compound	symmetry	functional	result
Mn2(SO4)(OH)2	C2/c	r2SCAN+U	elastic constant C$_{11}$ 134 GPa; elastic constant C$_{12}$ 53.8 GPa; elastic constant C$_{13}$ 60.0 GPa; elastic constant C$_{22}$ 115 GPa; elastic constant C$_{23}$ 63.5 GPa; elastic constant C$_{33}$ 118 GPa
monoclinic Ba1 Rh2 Si9	C2/c, monoclinic	r2SCAN	elastic constant C$_{11}$ 224 GPa; elastic constant C$_{12}$ 64.7 GPa; elastic constant C$_{13}$ 69.8 GPa; elastic constant C$_{22}$ 220 GPa; elastic constant C$_{23}$ 61.2 GPa; elastic constant C$_{33}$ 239 GPa
tetragonal Al1 Ru4 Si3	I4/mmm, tetragonal	r2SCAN	elastic constant C$_{11}$ 432 GPa; elastic constant C$_{12}$ 235 GPa; elastic constant C$_{13}$ 144 GPa; elastic constant C$_{33}$ 510 GPa; elastic constant C$_{44}$ 94.2 GPa; elastic constant C$_{66}$ 190 GPa
rhombohedral TeS$_2$ (tellurium disulfide)	R-3m, rhombohedral	r2SCAN+rVV10	elastic constant C$_{11}$ 100 GPa; elastic constant C$_{12}$ 27.3 GPa; elastic constant C$_{13}$ 13.5 GPa; elastic constant C$_{33}$ 31.0 GPa; elastic constant C$_{44}$ 7.3 GPa; elastic constant C$_{14}$ -1.7 GPa
monoclinic As2 O8 Si1 Sr1	C2/m, monoclinic	r2SCAN	elastic constant C$_{11}$ 133 GPa; elastic constant C$_{12}$ 69.9 GPa; elastic constant C$_{13}$ 29.7 GPa; elastic constant C$_{22}$ 276 GPa; elastic constant C$_{23}$ 42.9 GPa; elastic constant C$_{33}$ 124 GPa
monoclinic As2 Ca2 Rh3	C2/m, monoclinic	r2SCAN	elastic constant C$_{46}$ 6.4 GPa
tetragonal Pd6 Y1 Zn1	P4/mmm, tetragonal	r2SCAN	elastic constant C$_{11}$ 174 GPa; elastic constant C$_{12}$ 129 GPa; elastic constant C$_{13}$ 141 GPa; elastic constant C$_{33}$ 175 GPa; elastic constant C$_{44}$ 72.8 GPa; elastic constant C$_{66}$ 58.2 GPa
VCr2AlB4	Pmmm	r2SCAN	elastic constant C$_{44}$ 195 GPa; elastic constant C$_{55}$ 197 GPa; elastic constant C$_{66}$ 232 GPa
monoclinic Ir1 Ni3 Sb8	P2/m, monoclinic	r2SCAN	elastic constant C$_{46}$ 2.0 GPa
CaMg6ZnO8	P4/mmm	r2SCAN	elastic constant C$_{11}$ 284 GPa; elastic constant C$_{12}$ 91.0 GPa; elastic constant C$_{13}$ 97.1 GPa; elastic constant C$_{33}$ 291 GPa; elastic constant C$_{44}$ 128 GPa; elastic constant C$_{66}$ 126 GPa
trigonal ordered Ta$_{0.25}$Nb$_{0.75}$Zn$_2$	P3m1, trigonal	r2SCAN	elastic constant C$_{11}$ 287 GPa; elastic constant C$_{12}$ 86.5 GPa; elastic constant C$_{13}$ 96.5 GPa; elastic constant C$_{33}$ 291 GPa; elastic constant C$_{44}$ 91.3 GPa; elastic constant C$_{14}$ 0.5 GPa
Ca3PdAl3	C2/m	r2SCAN	elastic constant C$_{11}$ 73.3 GPa; elastic constant C$_{12}$ 32.0 GPa; elastic constant C$_{13}$ 32.2 GPa; elastic constant C$_{22}$ 51.2 GPa; elastic constant C$_{23}$ 40.5 GPa; elastic constant C$_{33}$ 87.8 GPa
C4H5CoN9	P21/c	r2SCAN+rVV10	elastic constant C$_{44}$ 13.7 GPa; elastic constant C$_{55}$ 10.8 GPa; elastic constant C$_{66}$ 17.7 GPa; elastic constant C$_{15}$ -8.9 GPa; elastic constant C$_{25}$ -7.9 GPa; elastic constant C$_{35}$ -6.3 GPa
Hf3ZrRu4	Pmmm	r2SCAN	elastic constant C$_{11}$ 394 GPa; elastic constant C$_{12}$ 108 GPa; elastic constant C$_{13}$ 109 GPa; elastic constant C$_{22}$ 335 GPa; elastic constant C$_{23}$ 170 GPa; elastic constant C$_{33}$ 334 GPa
triclinic C$_{26}$H$_{28}$CdN$_4$O$_8$	P-1, triclinic	r2SCAN+rVV10	elastic constant C$_{44}$ 7.0 GPa; elastic constant C$_{55}$ 9.8 GPa; elastic constant C$_{66}$ 4.6 GPa; elastic constant C$_{14}$ -1.1 GPa; elastic constant C$_{15}$ 1.7 GPa; elastic constant C$_{16}$ -1.8 GPa
alpha-stannous pyrophosphate	-	r2SCAN	elastic constant C$_{44}$ 22.0 GPa; elastic constant C$_{55}$ 28.9 GPa; elastic constant C$_{66}$ 44.2 GPa; elastic constant C$_{15}$ 5.0 GPa; elastic constant C$_{25}$ 2.3 GPa; elastic constant C$_{35}$ 19.1 GPa
monoclinic ordered CuAlTe$_{1.5}$Se$_{0.5}$	C2, monoclinic	r2SCAN+rVV10	elastic constant C$_{11}$ 100 GPa; elastic constant C$_{12}$ 50.0 GPa; elastic constant C$_{13}$ 38.0 GPa; elastic constant C$_{22}$ 84.5 GPa; elastic constant C$_{23}$ 49.8 GPa; elastic constant C$_{33}$ 98.3 GPa
tetragonal O5 Se2 Y2 Zr2	I4/mmm, tetragonal	r2SCAN	elastic constant C$_{11}$ 226 GPa; elastic constant C$_{12}$ 66.3 GPa; elastic constant C$_{13}$ 85.8 GPa; elastic constant C$_{33}$ 171 GPa; elastic constant C$_{44}$ 34.1 GPa; elastic constant C$_{66}$ 84.3 GPa
rhombohedral Cd4 K1 P3	R-3m, rhombohedral	r2SCAN	elastic constant C$_{11}$ 99.3 GPa; elastic constant C$_{12}$ 39.2 GPa; elastic constant C$_{13}$ 21.5 GPa; elastic constant C$_{33}$ 57.5 GPa; elastic constant C$_{44}$ 21.0 GPa; elastic constant C$_{14}$ 2.0 GPa
C8H6AgN3	P21/c	r2SCAN+rVV10	elastic constant C$_{11}$ 118 GPa; elastic constant C$_{12}$ 11.1 GPa; elastic constant C$_{13}$ 8.7 GPa; elastic constant C$_{22}$ 17.0 GPa; elastic constant C$_{23}$ 14.1 GPa; elastic constant C$_{33}$ 18.2 GPa
rhombohedral Ti1 Zn6	R-3m, rhombohedral	r2SCAN	elastic constant C$_{11}$ 187 GPa; elastic constant C$_{12}$ 58.2 GPa; elastic constant C$_{13}$ 48.2 GPa; elastic constant C$_{33}$ 168 GPa; elastic constant C$_{44}$ 26.3 GPa; elastic constant C$_{14}$ -8.0 GPa
monoclinic Ba1 P2 Rh2	C2/c, monoclinic	r2SCAN	elastic constant C$_{44}$ 45.0 GPa; elastic constant C$_{55}$ 49.3 GPa; elastic constant C$_{66}$ 54.0 GPa; elastic constant C$_{15}$ 12.8 GPa; elastic constant C$_{25}$ 0.0 GPa; elastic constant C$_{35}$ 14.2 GPa
cubic Rh2 Sc1 Y1	Fm-3m, cubic	r2SCAN	elastic constant C$_{11}$ 188 GPa; elastic constant C$_{12}$ 103 GPa; elastic constant C$_{44}$ 41.6 GPa
monoclinic Mg1 Na2 O8 P2 Sr1	C2/c, monoclinic	r2SCAN	elastic constant C$_{46}$ 1.0 GPa